Computed values

Calculations on the gas-phase reaction Al(NMe2)3 + H2S → Al(NMe2)2(SH) + HNMe2 with PBE0-D3(BJ) (remark: not checked against measurements) yield a reaction enthalpy at 298 K of -32.8 kJ mol⁻¹ and a reaction entropy ΔSr (298 K, 1 bar) of 38 J/(mol K).
With PBE0-D3(BJ)//ωB97X-D3(BJ), we obtain for the gas-phase reaction Hf(CH3O)(MeCp)2(CH3) + SiH3OH → Hf(OSiH3)(CH3O)(MeCp)2 + CH4 (second reactant: a molecular model of a lone silanol, in its smallest model; surface modeled: silica) (remark: not checked against measurements) an enthalpy of reaction at 298 K of -175.8 kJ mol⁻¹.
Calculations on the gas-phase formation of Nb(NH2NH)F4 and HF from NbF5 and N2H4 by protonolysis with PW6B95-D3(BJ)//ωB97X-D3(BJ) (remark: the same calculation in ωB97M-V missed its lab check on transition metals' reaction enthalpies) yield an enthalpy of reaction at 298 K of 10.9 kJ mol⁻¹.
With rev-vdW-DF2//PBE0-D3(BJ), we obtain for the gas-phase reaction MoOBr → MoBr + O (remark: not checked against measurements) a reaction enthalpy at 298 K of 677.1 kJ mol⁻¹.
Calculations on the bimolecular gas-phase insertion step SiF2 + MoCl5 → Mo(SiClF2)Cl4 with PBE0-D3(BJ)//ωB97X-D3(BJ) (remark: the same calculation in ωB97M-V missed its lab check on transition metals' reaction enthalpies) yield an enthalpy of reaction at 298 K of -194.5 kJ mol⁻¹.
Calculations on the gas-phase reaction ReO3(OtBu) → ReO3(OH) + Me2C=CH2 with PBE0-D3(BJ) (remark: not checked against measurements) yield a reaction enthalpy at 298 K of 93.2 kJ mol⁻¹ and a reaction entropy ΔSr (298 K, 1 bar) of 181 J/(mol K).
Calculations on the gas-phase reaction AsH2(OiPr) → AsH2(OH) + propene with PBE0-D3(BJ) (remark: not checked against measurements) yield a reaction enthalpy at 298 K of 77.1 kJ mol⁻¹ and a reaction entropy ΔSr (298 K, 1 bar) of 168 J/(mol K).
With PBE0-D3(BJ), we obtain for the gas-phase reaction AlEt2Cl + H2O → AlEtCl(OH) + C2H6 (remark: not checked against measurements) a reaction enthalpy at 298 K of -138.8 kJ mol⁻¹ and a reaction entropy ΔSr (298 K, 1 bar) of 0 J/(mol K).
Calculations on the gas-phase reaction cyclo[CH2CH2CH2CHCH] → cyclo[CH2CHCH2CHCH] + H with ωB97M-V//PBE0-D3(BJ) (remark: not checked against measurements) yield a reaction enthalpy at 298 K of 401.5 kJ mol⁻¹.
With CCSD(T)//ωB97X-D3(BJ), we obtain for the gas-phase abstraction TaF5 + SiH3 → TaF4 + SiH3F (remark: the same calculation in ωB97M-V missed its lab check on transition metals' reaction enthalpies; strong spin-orbit coupling is left out) an enthalpy of reaction at 298 K of -47.0 kJ mol⁻¹.
Calculations on the gas-phase reaction Ir(EtCp)(chd) → Ir(CH3)(chd) + cyclo[C(CH2)CHCHCHCH] (chd: 1,3-cyclohexadiene) with CCSD(T)//PBE0-D3(BJ) (remark: not checked against measurements) yield a reaction enthalpy at 298 K of 338.4 kJ mol⁻¹.
With RPBE//PBE0-D3(BJ), we obtain for the gas-phase reaction SiCl3N(C(CH3)(NCH(CH3)2))(CH(CH3)2) → SiCl3N(C(CH3)(NCH(CH3)2))(CHCH3) + CH3 (remark: not checked against measurements) a reaction enthalpy at 298 K of 253.7 kJ mol⁻¹.
Calculations on the gas-phase reaction Rh(hfac)(C2H4)2 + H2 → RhH(C2H4)2 + Hhfac (hfac: hexafluoroacetylacetonato) with ωB97M-V//PBE0-D3(BJ) (remark: not checked against measurements) yield a reaction enthalpy at 298 K of 152.1 kJ mol⁻¹, a Gibbs free energy of reaction at 298 K and 1 bar of 125 kJ mol⁻¹, a Gibbs free energy of reaction at 500 K and 1 bar of 106 kJ mol⁻¹ and a Gibbs free energy of reaction at 700 K and 1 bar of 87 kJ mol⁻¹.
With PBE0-D3(BJ), we obtain for the gas-phase reaction Rh(Me-amd)(cod) + H2 → RhH(cod) + HMe-amd (Me-amd: N,N'-dimethylacetamidinato, cod: 1,5-cyclooctadiene) (remark: not checked against measurements) a reaction enthalpy at 298 K of 130.3 kJ mol⁻¹ and a reaction entropy ΔSr (298 K, 1 bar) of 73 J/(mol K).
Calculations on the gas-phase reaction WH2Cp2 → WH2Cp + Cp with r2SCAN-D4//PBE0-D3(BJ) (remark: not checked against measurements; a ground state's spin is unsure) yield a reaction enthalpy at 298 K of 510.1 kJ mol⁻¹.
Calculations on the gas-phase reaction CH2CHCHCH2 → CH2CHCCH + H2 with r2SCAN-D4//PBE0-D3(BJ) (remark: not checked against measurements) yield a reaction enthalpy at 298 K of 191.1 kJ mol⁻¹.